monoclinic SnGeSSe (Pm), atomically thin sheet, 4 layers | DFT-HSE06 (remark: doubtful) | ionization potential: 5.29 eV
chalcopyrite copper gallium diselenide (I-42d), (110) face, 8.0 Å film | PBE+U | ionization potential: 5.73 eV
ZrSiC2 (P63mc), (11-20) surface, 8.2 Å film | PBE0@PBE | ionization potential: 4.38 eV
orthorhombic SnPb2SeTe2 (Imm2), (100) face, 4.4 Å film | DFT-PBEsol | ionization potential: 4.34 eV
monoclinic WSSe (Cm), atomically thin sheet, 1 layer | optB88-vdW | ionization potential: 5.75 eV
lonsdaleite (C) (P63/mmc), (10-11) surface, 12.5 Å film, hydrogen-capped | DFT-PBE | ionization potential: 3.06 eV
cubic BiNaSe2 (Fd-3m), (001) face, 12.1 Å film | DFT-PBE | ionization potential: 4.93 eV
zinc thiogallate, (101) thin film, about 9 Å thick (on the ordered crystal's own axes) | DFT-PBEsol | ionization potential: 6.28 eV